Calculations on VNi2Ga in I4/mmm with PBEsol yield a density of states within about 0.2 eV of the Fermi level of 0.914 states/eV per atom, a mean Fermi velocity of 2.047 10⁵ m/s, a shear modulus (Hill average) of 44.95 GPa, a Young's modulus (Hill average) of 125.7 GPa, an elastic constant C11 of 313.9 GPa and an elastic constant C12 of 100.9 GPa.

With HSE06, we obtain for tetragonal Nb₈Au(110) surface in I4/mmm, no. 139 (thickness t = 20.5 Å) a density of states within about 0.2 eV of the Fermi level of 0.810 states/eV per atom.

Calculations on V4Cr2Mn3 in P-3m1 with WC yield a density of states within about 0.2 eV of the Fermi level of 0.612 states/eV per atom.

With HSE06, we obtain for tetragonal Sc₃Co₂Pd(110) surface in P4/mmm, no. 123 (thickness t = 6.7 Å) (remark: doubtful) a density of states within about 0.2 eV of the Fermi level of 0.364 states/eV per atom.

With r2SCAN+SOC, we obtain for monoclinic Fe₅Ga in C2/m, no. 12 a density of states within about 0.2 eV of the Fermi level of 0.478 states/eV per atom, a largest spin moment on one atom of 2.673 μB and a largest orbital moment on one atom, in size of 0.044 μB.

With LDA+U, we obtain for hexagonal plutonium trichloride in P6₃/m, no. 176 (remark: doubtful) a density of states within about 0.2 eV of the Fermi level of 1.055 states/eV per atom and a spin polarisation near the Fermi level of 100 %.

With r2SCAN+SOC, we obtain for tetragonal Ta₂Pd₃(110) surface in I4/mmm, no. 139 (thickness t = 4.0 Å) a density of states within about 0.2 eV of the Fermi level of 0.942 states/eV per atom.

Calculations on tetragonal ScHfRhZn(110) surface in P4mm, no. 99 (thickness t = 4.6 Å) with optPBE-vdW yield a density of states within about 0.2 eV of the Fermi level of 1.061 states/eV per atom.